tetragonal Ti5ZnAl4 [P4/mmm, No. 123], neutral vacant Zn site, 40-atom cell, from the pure elements / DFT (PBEsol) / defect formation energy: 2.2 eV
LaRuZn, slab cut parallel to the (10-10) plane, about 12 Å thick (on the ordered crystal's own axes), with Y for the outermost La / hybrid DFT (HSE06) / mean density of states in a window of roughly ±0.2 eV centred on E_F: 0.513 states/eV per atom
orthorhombic AgCuIn4 [Cccm, No. 66], neutral vacant In site (site 2 of 2), 36-atom cell / DFT (r2SCAN) / mean outward relaxation of the nearest neighbours around the defect: -0.057 Å / largest host-atom relaxation distance: 0.488 Å
rhombohedral Nb6C3N [R3, No. 146], P substitutional on C (site 1 of 3), 1 in 12 / r²SCAN+SOC / mean density of states in a window of roughly ±0.4 eV centred on E_F: 0.414 states/eV per atom
orthorhombic Cd2HgTe3 [Pmn21, No. 31] / PET-OMat-S (machine-learned potential) / volume: 37 Å³/atom
tetragonal Ta3W2Ru [P4/mmm, No. 123], (110) surface plane, 4.5 Å film / DFT (PBEsol) / surface energy per unit area: 3.1 J m-2
IrNi2Sb6 [P-31m], (10-11) surface, 11.3 Å film / hybrid DFT (HSE06) / WF: 4.7 eV
SnPbGeBr6 [P312] / r²SCAN+rVV10 / average electron effective mass: 0.39 m_0
orthorhombic ZrTi2Pd5 [Imm2, No. 44] / PET-OMat-S (machine-learned potential) / highest Gamma-point phonon wavenumber of the calculated cell: 235.3 cm-1
cubic GdNiSb [F-43m, No. 216], Co substitutional on Ni, 1 in 8 / vdW-DF2 (remark: doubtful) / total spin moment per cell: 56.78 μ_B / max. atomic spin moment m_s: 6.782 μ_B
monoclinic TiPtCu2 [P21/m, No. 11] / hybrid DFT (HSE06) / formation energy per atom: -0.5 eV atom⁻¹
tetragonal Sr2AuSb [P4/mmm, No. 123], neutral native Au interstitial, 32-atom cell / AM05 / mean density of states in a window of roughly ±0.4 eV centred on E_F: 0.321 states/eV per atom
tetragonal Zn2CdHgTe4 [I-42m, No. 121] / Stillinger-Weber (force field) / volume: 31 Å³/atom
Sr6S5Se [C2/m], (010) surface, 6.4 Å film / DFT (PBEsol) / electron affinity (EA): 2.4 eV
Si4C [R-3m], (11-20) surface, 3.5 Å film / AM05 (remark: doubtful: it includes the strain energy of another functional's geometry) / surface energy per unit area: 0.9 J m-2
monoclinic Mo3WSeS7 [Cm, No. 8] / evGW0@r²SCAN / calculated E_g: 1.4 eV
trigonal HfNb2C3 [P-3m1, No. 164] / HISS+SOC / mean density of states in a window of roughly ±0.4 eV centred on E_F: 0.224 states/eV per atom
orthorhombic Al2GaP2As [Imm2, No. 44], (010) surface plane, 7.8 Å film / DFT (PBEsol) / surface energy per unit area: 0.9 J m-2
trigonal PtAgBi2 [P-3m1, No. 164] / SOGGA / volume: 23 Å³/atom
rhombohedral PbTa2V2O11 [R-3m, No. 166] / DFT (r2SCAN) / formation energy per atom: -2.7 eV atom⁻¹
InGaAs2 [I-42d], (110) surface, 8.3 Å film / DFT (r2SCAN) / calculated E_g: 1.4 eV; vs experimental value: Ga0.5In0.5As (alloy, F-43m): band gap = 0.72 eV (polycrystal, 300 K, direct, n = 5e16 to 2.5e18 cm-3, photoconductivity)
cubic SnO2 [Fd-3m, No. 227], (001) surface plane, 4.5 Å film / rigid-ion Morse (force field) / surface energy per unit area: 1.3 J m-2
trigonal AgSbTe2 [P-3m1, No. 164], neutral Ag antisite on the Sb site (site 1 of 2), 36-atom cell / DFT (r2SCAN) / mean density of states in a window of roughly ±0.4 eV centred on E_F: 0.428 states/eV per atom
tetragonal YGa2Sb [P4/mmm, No. 123], neutral Y antisite on the Sb site, 32-atom cell / DFT (LDA) / mean density of states in a window of roughly ±0.4 eV centred on E_F: 0.449 states/eV per atom